Formula & Space group & System & Theory & Remark & Result & measured \\
\hline
CdGeN2 & P3m1 & - & GGA-PBEsol & without LO-TO splitting & highest zone-center phonon 822 cm⁻¹ & - \\
tetragonal TiNiCuZn & P4mm, tetragonal & (110) face, film thickness 6.5 Å & GGA-PBEsol & - & density of states within about 0.2 eV of the Fermi level 0.754 states/eV per atom & - \\
orthorhombic RuIrO$_4$ & Cmmm, orthorhombic & antimony replacing iridium, site fraction 1/4 & GGA-PBEsol & doubtful: two programs disagree under PBEsol & substitution energy -1.02 eV & - \\
GaAlN2 & - & (11-20) film, about 8 Å thick, with In for the outermost Ga & GGA-PBE & - & theoretical smallest direct gap 1.327 eV & - \\
3R-MoSe$_2$ & - & nanosheet, 2L & PBE0@PBE & - & theoretical smallest direct gap 2.768 eV & bulk MoSe2 (P63/mmc): smallest direct gap = 1.42 eV (bulk) \\
CdHgZn3S5 & R3m & - & SevenNet-0 (machine-learned potential) & - & volume 22.7 Å³ per atom & - \\
orthorhombic ordered Ta$_{0.5}$Nb$_{0.5}$WSi$_4$ & Cmm2, orthorhombic & (010) face, film thickness 12.0 Å & GGA-PBE & doubtful: it includes the strain energy of another functional's geometry & surface energy 2.19 J/m² & - \\
hexagonal MoN & P6$_3$/mmc, hexagonal & neutral molybdenum vacancy (site 2 of 2), 32-atom simulation cell, N-rich chemical potentials & optB88-vdW & doubtful: it includes the strain energy of another functional's geometry & formation energy -1.07 eV & - \\
cubic BeFeNiSi & F$\bar{4}$3m, cubic & (110) face, film thickness 3.8 Å & GGA-PBEsol & doubtful & work function 5.00 eV & - \\
monoclinic GaAl$_2$BN$_4$ & Pm, monoclinic & neutral boron vacancy, vs. pure elements, 32 atoms/cell & PET-OMat-S (machine-learned potential) & doubtful: it includes the strain energy of another functional's geometry & formation energy 4.18 eV & - \\
monoclinic Ta$_4$CN & P2$_1$/m, monoclinic & - & GGA-PBEsol & - & density of states within about 0.4 eV of the Fermi level 0.357 states/eV per atom & - \\
trigonal ordered Cd$_{0.5}$Hg$_{0.5}$Te & P3m1, trigonal & (11$\bar{2}$0) face, film thickness 4.6 Å & GGA-PBE & - & electron affinity 3.26 eV & - \\